Computed values

With Boltzmann equation in PET-MAD, on a structure that the potential relaxed and DFT didn't, we obtain for monoclinic MgAl$_{2}$SiN$_{4}$ in Pc (temperature: 300) a relative weight of the Wigner coherence term in κ$_{lat}$ at 300 K (BTE with an ML interatomic potential) of 0.30 %, a four-phonon scattering rate normalized to the total rate for heat-carrying phonons at 300 K (BTE with MLP force constants) of 1.9 %, a thermal-conductivity-weighted median phonon mean free path at 300 K from the BTE with a machine-learning interatomic potential of 231.9 nm, an aa component of the lattice thermal conductivity tensor at 300 K (phonon Boltzmann equation, ML interatomic potential) of 96.22 W/(m·K), a MLIP-based phonon thermal conductivity in the b direction at 300 K from Boltzmann transport theory of 90.75 W/(m·K) and a lattice thermal conductivity κ$_{L}$ in the c direction at 300 K from the phonon BTE with a machine learning interatomic potential of 94.98 W/(m·K).